At the HSE06 level, an aluminum-for-silicon substitution in quartz (SiO$_{2}$) (P3$_{2}$21, trigonal) (charge +1, spin 1, about C2 symmetry, nucleus: Al with 4 O at 1.67 to 1.80 Å, part of the defect, 1.8 Å from the atom with the most spin) (remark: HSE06, which gave the structure, may spread the hole too far; the isotropic part lacks core polarization) shows a principal ²⁷Al hyperfine value (smallest in size) of -25.2 MHz, a principal ²⁷Al hyperfine value (middle in size) of -25.7 MHz and a principal ²⁷Al hyperfine value (largest in size) of -27.7 MHz.
According to PBEsol, Ag (Fm-3m) has a cohesive energy of 3.09 eV/atom. In the lab, Ag (Fm-3m) shows a cohesive energy of 3 eV per atom (fcc).
According to LAK on r2SCAN geometries, an O atom (bonded to 3 Ga at 1.81 to 1.92 Å) in non-crystalline Ga$_{2}$O$_{3}$ (defect-free, melt-quenched sample 4) (remark: such values missed their lab check; a learned potential made the glass) has a quadrupole coupling C_Q of ¹⁷O of 5.59 MHz.
According to transition-state theory with Eckart tunneling on ωB97M-V//ωB97X-D3(BJ), the gas-phase ligand exchange Pt(acac)2 + AlCl3 → Pt(acac)Cl + Al(acac)Cl2 (acac: acetylacetonate) (remark: not checked against measurements; the pair may be trapped as a complex) has a log10 of the reaction probability per collision (100 °C, high-pressure limit) of -7.4, a log10 of the reaction probability per collision (200 °C, high-pressure limit) of -7.0, a log10 of the reaction probability per collision (300 °C, high-pressure limit) of -6.8 and a log10 of the reaction probability per collision (400 °C, high-pressure limit) of -6.6.
At the r2SCAN level, an ordered alloy with Sb on 1 of 4 As sites in GaAs (F-43m) (neutral Ga4As3Sb cell of symmetry P-43m, in shear on (111) along [11-2], other stresses relaxed) shows a shortest Ga-As distance (among the unstrained crystal's neighbours, at the highest stress) of 2.45 Å, a longest Ga-As distance (among the unstrained crystal's neighbours, at the highest stress) of 2.55 Å, a shortest Ga-Sb distance (among the unstrained crystal's neighbours, at the highest stress) of 2.58 Å and a longest Ga-Sb distance (among the unstrained crystal's neighbours, at the highest stress) of 2.66 Å.
At the r2SCAN+rVV10 level, bis(cyclopentadienyl)dimethylhafnium adsorbed on a full inhibitor layer of (dimethylamino)trimethylsilane (bound by SiMe3(NMe2) + H* → SiC3H9* + C2H7N; 2.5 per nm²) on a-HfO$_{2}$ with a surface OH coverage of 6.7 per nm² (slab cell with a surface area of 1.19 nm²) (remark: one patch of a glass that a learned potential made) shows a shortest distance from the molecule's H to an inhibitor's H of 2.20 Å, a height of the precursor's Hf above the undisturbed layer's top heavy atom of 0.9 Å and a net Bader charge of the adsorbed molecule of 0.00 e.
At the ωB97M-V/C-PCM//B3LYP-D4 level, the aqueous cleavage of the Ge-O bond of GeH(GeH3)2-OH (a cluster model of germanium) by HF with H3O⁺ (3 further explicit waters, etchant at 1 mol/L, its parts already together, associative path) (remark: this method missed its lab check) shows a Gibbs energy of the reactant complex relative to the separated reactants (25 °C) of 25.3 kJ/mol, a Gibbs energy of the intermediate relative to the separated reactants (adduct, 25 °C) of 11.6 kJ/mol and a Gibbs energy of the product complex relative to the separated reactants (25 °C) of 11.5 kJ/mol.
According to r2SCAN molecular dynamics, one impact of a neutral 14.3 eV Xe atom on bare (111) face of Pt (target at 0 K, bombarded at 45° to the normal, line of incidence 1.37 and 0.74 Å from two Pt atoms in the top surface plane, when the incident particle experiences the largest force) (remark: one trajectory, not a mean) has a force on the projectile of 21.4 eV/Å, a distance from the projectile to the nearest Pt atom of 2.02 Å, a depth of the projectile (below the host's highest atom, negative above it) of -1.86 Å and a kinetic energy of the projectile of 8.01 eV.
According to r2SCAN, an H atom (of a hydroxyl; nearest O at 0.982 and 2.13 Å; its O has Zn at 2.12 Å (which has 4 O), In at 2.19 Å (5 O), In at 2.20 Å (6 O)) at interstitial H (charge +1; as a hydroxyl; nearest metals In at 2.5 Å, In at 2.6 Å, Zn at 2.8 Å, In at 3.1 Å and Ga at 3.3 Å) in In-Ga-Zn oxide (amorphous, 10:1:1 metal atomic ratio) (remark: such values missed their lab check, which had only other elements; a learned potential made the glass) has a quadrupole coupling C_Q of ²H of 0.248 MHz and a field-gradient asymmetry η of 0.04.
At the LAK + Boltzmann transport with a constant mean free path level, ScAgSn (P-62m) (r2SCAN structure) (remark: not checked against measurements) shows a transverse orbital magnetoresistance Δρ/ρ (averaged over three axes, with field times mean free path at 100 T nm) of 1.5 %, a transverse orbital magnetoresistance Δρ/ρ (averaged over three axes, with field times mean free path at 1000 T nm) of 67 %, a longitudinal orbital magnetoresistance Δρ/ρ (averaged over three axes, with field times mean free path at 100 T nm) of 0.49 % and a longitudinal orbital magnetoresistance Δρ/ρ (averaged over three axes, with field times mean free path at 1000 T nm) of 12 %.
According to r2SCAN, an O atom (bonded to 2 In and 1 Zn at 1.95 to 2.11 Å) in amorphous phase of InGaZnO$_{4}$ (270 K/ps quench) (defect-free, melt-quenched sample 5) (remark: such values missed their lab check; a learned potential made the glass) has a quadrupole coupling C_Q of ¹⁷O of 4.83 MHz and a field-gradient asymmetry η of 0.41.
According to r2SCAN+rVV10, single W atom on freestanding pristine monolayer GaSe (remark: this method missed its lab check) has a binding energy (at its deepest site, against the free atom, positive if bound) of 4.21 eV and an energy relative to bulk W (at its deepest site) of 4.15 eV.
According to rev-vdW-DF2, the band of the antisymmetric Si-H stretch of SiH3 bonded to Ge (2 modes per cell) at the reacting site after the step SiH3CH3(g) → SiH3* + CH3* (at neighbouring atoms of two dimers in one row (bare Ge and bare Ge)) on H/Si(001)-(2×1) (fully covered apart from the reacting sites) (A$_{cell}$ = 2.4 nm²) (remark: the product may have lower forms) has a mean length of the stretching bonds of 1.496 Å.
According to B2GP-PLYP-D3(BJ)//ωB97X-D3(BJ), gaseous MoO(acac)2⁻ (quartet, anion of: bis(acetylacetonato)oxomolybdenum) (remark: a ground state's spin is unsure) has an electronic energy of the doublet relative to the quartet of 0.04 eV.
At the rev-vdW-DF2 level, Se on P's site in free-standing monolayer phosphorene (remark: such values missed their lab check) shows a transition level above valence band (+1/0) of 0.01 eV, a transition level below conduction band (+1/0) of 0.77 eV, a transition level relative to the vacuum level (+1/0) of -5.15 eV, a transition level above valence band (0/-1) of 0.90 eV, a transition level below conduction band (0/-1) of -0.12 eV and a transition level relative to the vacuum level (0/-1) of -4.26 eV.
According to RPBE on rescaled rev-vdW-DF2 geometries, one Cu atom filling a single Pt vacancy 1.0 Å beneath the Si-terminated (011) facet of PtSi (c > a > b cell setting) (remark: the same calculation in rev-vdW-DF2 missed its lab check on pure metals) has a substitution energy (Cu taken from solid Cu, Pt returned to solid Pt) of 1.50 eV and a segregation energy (from the like site 4.0 Å deep, negative if this site is favored) of 0.06 eV.
At the r2SCAN+rVV10 level, one Al atom on free-standing single-layer 1T-PtSe$_{2}$ with one Pt atom removed (remark: not checked against measurements; a trap on the path costs more to leave; from below, a trap on the path costs more to leave; leaving the opening costs more) shows a barrier to pass through the sheet from where it lands (from above) of 0.25 eV and a barrier to pass through the sheet from where it lands (from below) of 2.22 eV.
According to ωB97M-V//PBE0-D3(BJ), the gas-phase reaction SiH3Me + NH3 → SiH3(NH2) + CH4 has a reaction enthalpy at 298 K of -46.8 kJ/mol, a Gibbs energy of reaction at 298 K and 1 bar of -48 kJ/mol, a Gibbs energy of reaction at 500 K and 1 bar of -48 kJ/mol and a Gibbs energy of reaction at 700 K and 1 bar of -48 kJ/mol.
At the binary-encounter-Bethe (BEB) theory on Hartree-Fock orbitals with an ωB97M-V threshold level, gaseous GaHI2 (name: hydridodiiodogallium) (remark: not checked against measurements) shows a total electron-impact ionization cross section at 70 eV of 13.3 Å², a total electron-impact ionization cross section at 100 eV of 12.3 Å², a total electron-impact ionization cross section at 200 eV of 9.11 Å², a total electron-impact ionization cross section at 500 eV of 5.21 Å² and a total electron-impact ionization cross section at 1000 eV of 3.16 Å².
At the rev-vdW-DF2 level, the elementary step *Al(CH$_{3}$CH(CH$_{2}$)CH$_{3}$)3Cl → *Al(CH$_{3}$CH(CH$_{2}$)CH$_{3}$)3 + *Cl over the Al-terminated RuAl (100) facet shows a Al-Cl distance in the transition state (breaking bond) of 3.53 Å, a magnitude of the transition state's imaginary frequency (rigid slab) of 38 cm-1, a net Bader charge on the adsorbate in the transition state of -1.05 e and a zero-point correction to the forward barrier of 0.01 eV.
According to ωB97M-V//ωB97X-D3(BJ), the gas-phase dissociation SnH3(iPr)⁻ → SnH3 + iPr⁻ (remark: not checked against measurements; the ion is at best metastable) has a dissociation energy at 0 K of 2.30 eV.
At the r2SCAN-D4/SMD//B3LYP-D4 level, the aqueous cleavage of the Si-B bond of SiH2(OH)-BH3⁻ (a cluster model of boron-doped silicon) by water (+3 explicit H2O, pure H2O, direct, no adduct) (remark: this method missed its lab check) shows a Gibbs energy of the reactant complex relative to the separated reactants (25 °C) of 10.4 kJ/mol, a Gibbs energy of the first transition state relative to the separated reactants (H transfer, 25 °C) of 118.2 kJ/mol, a Gibbs energy of the intermediate relative to the separated reactants (with the bond whole, 25 °C) of 33.7 kJ/mol, a Gibbs energy of the second transition state relative to the separated reactants (Si-O forms and Si-B breaks, 25 °C) of 45.6 kJ/mol and a Gibbs energy of the product complex relative to the separated reactants (25 °C) of -84.4 kJ/mol.
According to r2SCAN ΔSCF, interstitial B in 4H-SiC (P63mc) (4H polytype, charge +1, atom: C with 1 B at 1.74 Å and 4 Si at 1.93 to 1.97 Å, 1.7 Å from the defect) (remark: such values missed their lab check) has a core-level C 1s binding-energy shift (relative to the same site in the perfect crystal) of 1.42 eV, a core-level C 1s binding-energy shift (relative to the mean over C's sites in the perfect crystal) of 1.39 eV, an initial-state part of the C 1s shift (relative to the same site in the perfect crystal) of 1.56 eV and a final-state (screening) part of the C 1s shift (relative to the same site in the perfect crystal) of -0.14 eV.
At the rev-vdW-DF2 level, SiI$_{2}$OH adsorbed on the (110) facet of Mo$_{3}$Si with Si as the terminating layer (remark: this method missed its lab check) shows a formation energy (against H2O(g), SiH4(g), HI(g) and H2(g)) of -4.24 eV.
At the ωB97X-D3(BJ) level, gaseous Zn(SiH3)2 (name: bis(silyl)zinc) shows a zero-point energy of 1.331 eV.
At the RPBE ΔSCF on r2SCAN+rVV10 geometries level, a C atom (bonded to 2 H, C and Al) of intact adsorbed AlEt3 on Ru(0001) (clean surface) (surface coverage 0.99 nm⁻²) (remark: not checked against measurements; partly dissociated, with a bond stretched by over 18%) shows a core-level C 1s binding-energy shift (relative to C bonded to 2 H, C and Al in gaseous AlEt3, after adding the adsorbate-free surface's work function) of -0.95 eV.
At the ωB97M-V//r2SCAN+rVV10 level, the reaction AlMe3 → AlMe2* + Me* (AlMe3 = trimethylaluminium) at a full inhibitor layer of aniline (bound by aniline + OH* → C6H6N* + H2O; 4.5 per nm²) on a-Al$_{2}$O$_{3}$ with a surface OH coverage of 7.2 per nm² (slab cell with a surface area of 1.11 nm²) (remark: not checked against measurements; from a constrained structure, not a true saddle; one patch of a glass that a learned potential made; the slab has a lower form) shows a transition-state energy (relative to the separated reactants) of 1.22 eV, an activation barrier (from the adsorbed state) of 1.74 eV and a shift of the transition-state energy by the inhibitor (inhibited less uninhibited surface, each at its best site) of 2.50 eV.
According to RPBE//rev-vdW-DF2, CH$_{2}$OH* → CH$_{2}$* + OH* on Ni(111) has an activation barrier from the adsorbed reactant of 0.66 eV.
At the optB86b-vdW level, a 4-layer-thick MoSe$_{2}$ nanosheet with AbA-CaC-BcB-CbC stacking order (stacking listed bottom to top, anions in uppercase) (remark: not checked against measurements) shows a lattice constant (fixed at the lone layer's) of 3.291 Å, an interlayer binding energy (per interface) of 25.10 meV/Å², an electrostatic potential step (vacuum above minus below) of 104.6 mV and an out-of-plane 2D polarization (positive upward) of 0.926 pC/m.
According to r2SCAN+rVV10, polar orthorhombic HfO$_{2}$ with Sn substituting for 18.8% of the cations (fully relaxed, single Hf$_{26}$Sn$_{6}$O$_{64}$ SQS) has an effective coordination number of Sn of 6.4, a mean bond length of Sn of 2.108 Å, an effective coordination number of Hf of 6.7, a mean bond length of Hf of 2.130 Å, an effective coordination number of O of 3.4 and a mean bond length of O of 2.125 Å.
According to LAK + Boltzmann transport with a constant relaxation time, tetragonal Ca$_{5}$Si$_{3}$ (I4/mcm, tetragonal) (geometry optimized at the r²SCAN level) (remark: the same calculation in r2SCAN missed its lab check on Hall coefficients for a constant mean free path; the structure isn't fully relaxed; its Fermi surface is small, so slight doping could change this greatly; the mean Hall coefficient's sign depends on the scattering that is assumed) has an ordinary weak-field Hall coefficient at 295 K (negative if electron-like) (field along a) of -276 ×10⁻¹⁰ m³/C, an ordinary weak-field Hall coefficient at 295 K (negative if electron-like) (field along c) of -374 ×10⁻¹⁰ m³/C and an ordinary weak-field Hall coefficient at 295 K (negative if electron-like) (averaged over directions) of -309 ×10⁻¹⁰ m³/C.
According to CCSD(T)//ωB97X-D3(BJ), the gas-phase dissociative electron attachment e⁻ + Si(nPr)Cl → Si(nPr) + Cl⁻ (remark: not checked against measurements) has a thermochemical threshold energy at 0 K of 0.97 eV.